dissociation of adsorbed SiF(CH₃)₂ into adsorbed Si(CH₃)₂ and F on Mo(110) by optB88-vdW//rev-vdW-DF2 (remark: not checked against measurements) → ΔE_rxn (species adsorbed separately) 0.10 eV
reaction TiCpCl3* → Ti(cyclo[CCHCHCHCH])Cl3* + H* on Al-terminated Al3Ti(110) by rev-vdW-DF2 (remark: this method puts whole depositions too far uphill) → ΔE_rxn (species adsorbed separately) -0.48 eV
a-HfO₂ (6.7 OH/nm²), reaction Hf(NMe2)4 → HfC8H24N4(H)* (in which the surface's O-H bond parts, with what it took from the surface in brackets; Hf(NMe2)4 = tetrakis(dimethylamido)hafnium) at a full inhibitor layer of hexamethyldisilazane (bound by SiMe3(NHSiMe3) + H* → SiC3H9* + SiC3H11N; 2.5 per nm²), less one molecule per cell,, supercell area of 1.19 nm² by optB88-vdW//r2SCAN+rVV10 (remark: not checked against measurements; a product has no bond to the surface, and might desorb; one patch of a glass that a learned potential made) → energy change of reaction from isolated reactants to adsorbed products -1.35 eV
bare TiN(100), reaction Si(nBu)(OH)3 → C4H11O3Si* + H* (by O-H scission, with the H going to the surface's N; Si(nBu)(OH)3 = butyltrihydroxysilane), 1.16 nm² cell by optB88-vdW//r2SCAN+rVV10 (remark: not checked against measurements) → energy change of reaction from isolated reactants to adsorbed products -1.92 eV